Within PBEsol, Cd substituting for Ga in a sheet of GaS (1 in 18) (remark: doubtful) is found to have an ionization energy of 6.1 eV.
Within LDA, a 2D sheet of Ge1 I2 Y2 (R-3m, rhombohedral) (layer count 2) is found to have an ionization energy of 4.7 eV.